Task: estimate the HSE06 hybrid DFT result for interstitial H in orthorhombic CaZrO3 in Pnma.
Answer: transition level above valence band (+1/-1) 4.33 eV and transition level below conduction band (+1/-1) 1.33 eV

Task: estimate the r2SCAN+rVV10 with HSE06 band edges result for H_i in β-indium monoselenide.
Answer: transition level above valence band (+1/-1) 0.78 eV and transition level below conduction band (+1/-1) 0.42 eV

Q: What does r2SCAN meta-GGA give for V_Zr^0 in orthorhombic intermetallic Zr2Al3 in Fdd2 (Zr-rich)?
A: The unrelaxed formation energy is 3.94 eV and the change of net moment is 0.0 μB.

Task: estimate the r2SCAN meta-GGA result for a (110)-oriented surface of monoclinic holmium niobate (HoNbO4) in C2/c (HoO-terminated, with O beneath) (remark: 4f levels left out).
Answer: tensile surface stress averaged over directions 1.4 N/m

Task: estimate the r2SCAN+rVV10 result for the (111) surface of Sr4As2Te in Fd-3m (ending in half a plane of As over Te).
Answer: outer atoms move out from slab middle (As) -0.10 Å

Q: What does r2SCAN+U give for a neutral W vacancy in WO2 in P42/mnm (W-rich)?
A: The unrelaxed formation energy is 6.09 eV and the change of net moment is -6 μB.

Q: What does r2SCAN with HSE06 band edges give for Zn vacancy in CaZn2As2 in P-3m1 (in the growth that favours it most)?
A: The formation energy with Fermi level at valence band top (charge 0) is 1.26 eV, the formation energy with Fermi level at valence band top (charge -1) is 1.28 eV and the formation energy with Fermi level at valence band top (charge -2) is 1.34 eV.

Q: What does r2SCAN meta-GGA give for orthorhombic aluminum tungstate?
A: The cohesive energy with spin-orbit coupling is 6.35 eV/atom.

Task: estimate the r2SCAN with HSE06 band edges result for Cl_O in orthorhombic NaBaP3O9 in P212121 (site 4a at 0.01 0.06 0.93, in the growth that favours it most).
Answer: formation energy with Fermi level at valence band top (charge +1) -1.98 eV, formation energy with Fermi level at valence band top (charge 0) 2.83 eV and formation energy with Fermi level at valence band top (charge -1) 7.17 eV

Task: estimate the r2SCAN with HSE06 band edges result for V_O in monoclinic Sr2ScSbO6 in P21/c (site 4e at 0.31 0.23 0.03, in the growth that favours it most) (remark: further charges may be stable).
Answer: formation energy with Fermi level at valence band top (charge +2) -3.78 eV, formation energy with Fermi level at valence band top (charge +1) -1.19 eV and formation energy with Fermi level at valence band top (charge 0) 1.44 eV

Q: What does r2SCAN+rVV10 give for the (001) surface of perovskite BaZrS3 in Pnma (ending in 2 S over S)?
A: The filled surface states above valence top is 0.32 eV and the tensile surface stress averaged over directions is 0.6 N/m.

Q: What does HSE06 hybrid DFT give for O on Cl's site in ICl3 in P21/c (site 4e at 0.25 0.75 0.3)?
A: The transition level above valence band (+1/0) is 1.01 eV, the transition level below conduction band (+1/0) is 1.88 eV, the transition level above valence band (0/-1) is 1.29 eV and the transition level below conduction band (0/-1) is 1.60 eV.

Q: What does r2SCAN meta-GGA give for a disordered solid solution of TaIr0.75Co2.25 in Pm-3m?
A: The mean sizes of spin moments in atomic spheres (Ta) is 0.25 μB, the mean sizes of spin moments in atomic spheres (Co) is 1.05 μB and the mean sizes of spin moments in atomic spheres (Ir) is 0.06 μB.

Task: estimate the r2SCAN+rVV10 result for orthorhombic AgAu2GeS4 in I222.
Answer: computed band gap 0.00 eV

Task: estimate the r2SCAN meta-GGA result for the (001) surface of Rh7Bi4S4 in C2/m (ending in half a plane of Rh over Rh and 2 S).
Answer: tensile surface stress averaged over directions 0.1 N/m

Q: What does HSE06 hybrid DFT give for Na migration by the interstitial mechanism in ZrO2 (monoclinic, charge +1) (remark: this method missed its lab check)?
A: The migration barrier (within the (-1 0 2) plane) is 2.40 eV.